Simulation summary

ZnRhNiMn (No. 216)
functional: r²SCAN
Im ε_inter at ħω = 3 eV: 13
Im ε_inter at ħω = 5 eV: 7.3

RuTmSi (No. 62)
functional: r²SCAN
Im ε_inter at ħω = 0.5 eV: 44
Im ε_inter at ħω = 0.75 eV: 30
Im ε_inter at ħω = 1 eV: 23
Im ε_inter at ħω = 1.25 eV: 22
Im ε_inter at ħω = 1.5 eV: 19
Im ε_inter at ħω = 2 eV: 18